Calculated properties

Task: estimate the r²SCAN result for NiP2 (No. 58).
Answer: formation energy -0.4 eV per atom
As measured, NiP2 (C2/c) has a formation enthalpy of -40 kcal/mol, or -0.578 eV/atom (298 K).

Task: estimate the r²SCAN result for YZrRhCu (F-43m).
Answer: formation energy -0.5 eV per atom

Q: What does r²SCAN give for Y6In3O2 (No. 139)?
A: The formation energy is -1.5 eV per atom.

Q: What does r²SCAN+rVV10 give for K2Mg3Br8 (No. 12)?
A: The formation energy is -1.8 eV per atom.

Task: estimate the r²SCAN result for ScRhPdSb (F-43m).
Answer: formation energy -0.8 eV per atom

Q: What does r²SCAN give for ordered Mg2.5Zn0.5Au2 (No. 123)?
A: The formation energy is -0.5 eV per atom.

Q: What does r²SCAN+U+rVV10 give for Cs2MoI2Cl4 (No. 139)?
A: The formation energy is -1.5 eV per atom.

Q: What does r²SCAN give for NbPd5Ag2 (I4/mmm)?
A: The formation energy is -0.3 eV per atom.

Q: What does r²SCAN+U give for KCo(SO4)2 (No. 2)?
A: The formation energy is -1.6 eV per atom.

Q: What does r²SCAN give for Ti2V2Ga (C2/m)?
A: The formation energy is -0.2 eV per atom.

Task: estimate the r²SCAN result for MnSn (No. 194).
Answer: formation energy 0.0 eV per atom

Task: estimate the r²SCAN+rVV10 result for C12H12N4S2 (No. 2).
Answer: formation energy 0.0 eV per atom

Q: What does r²SCAN give for Ti3Fe4P4 (No. 71)?
A: The formation energy is -0.8 eV per atom.

Q: What does r²SCAN give for Ce2SbO2 (No. 139)?
A: The formation energy is -2.9 eV per atom.

Task: estimate the r²SCAN+rVV10 result for Sb3PoBr7 (No. 8).
Answer: formation energy -0.5 eV per atom

Task: estimate the r²SCAN result for CaPdAuSi2 (No. 119).
Answer: formation energy -0.7 eV per atom

Task: estimate the r²SCAN result for Ca(OH)F (No. 31).
Answer: formation energy -2.8 eV per atom

Q: What does r²SCAN give for Fe4AlGe (C2/m)?
A: The formation energy is -0.1 eV per atom.

Task: estimate the r²SCAN result for InSn (No. 11).
Answer: formation energy 0.1 eV per atom

Task: estimate the r²SCAN+U result for BaYbFe4O7 (P21).
Answer: formation energy -2.2 eV per atom

Task: estimate the r²SCAN result for Ni6AlGe (No. 123).
Answer: formation energy -0.3 eV per atom

Task: estimate the r²SCAN+U result for Mn2AlO6 (No. 162).
Answer: formation energy -2.1 eV per atom

Q: What does r²SCAN give for Cs2Zn3SiP4 (No. 21)?
A: The formation energy is -0.5 eV per atom.

Q: What does r²SCAN+rVV10 give for SnSbSe3 (P21/m)?
A: The formation energy is -0.3 eV per atom.